Calculated properties

isolated slab with 4 metal-atom layers built from bulk ferroelectric Pca21 HfO2 in the (101) orientation, polar along c, 1×2 lateral cell, O²⁻ excess on the positive face and equal deficit on the negative face, each 1 per 73 Å²
functional: r2SCAN+rVV10
remark: not checked against measurements; it may have no barrier to the lower form; only metastable
interlayer separation Δz between cation planes 1 and 2 (plane 1 at the positive polar surface): 1.630 angstrom
interlayer separation Δz between cation planes 2 and 3 (plane 1 at the positive polar surface): 1.883 angstrom
interlayer separation Δz between cation planes 3 and 4 (plane 1 at the positive polar surface): 1.675 angstrom

isolated slab with 5 metal-atom layers built from bulk ferroelectric Pca21 Hf0.5Zr0.5O2 in the (111) orientation, P ∥ c, alternating Hf/Zr planes, 1 H2O(ads)/45 Å² on each face
functional: r2SCAN+rVV10
remark: not checked against measurements
interlayer separation Δz between cation planes 1 and 2 (plane 1 at the positive polar surface): 2.909 angstrom
interlayer separation Δz between cation planes 2 and 3 (plane 1 at the positive polar surface): 2.973 angstrom
interlayer separation Δz between cation planes 3 and 4 (plane 1 at the positive polar surface): 2.975 angstrom
interlayer separation Δz between cation planes 4 and 5 (plane 1 at the positive polar surface): 2.962 angstrom

a free-standing (111) film of 2 cation layers cut from cubic P-43m ZrO2, bare
functional: r2SCAN+rVV10
remark: not checked against measurements; the film left that phase as it relaxed, and what it became depends on the search
separation of cation layers 1 and 2 (layer 1 outermost, mean of the two faces): 2.852 angstrom